Computed values

Formula & Space group & Theory & Average Fermi velocity [10⁵ m/s] \\
\hline
ordered Ta$_{0.5}$Nb$_{0.5}$P & No. 156 & optB88-vdW & 2.179 \\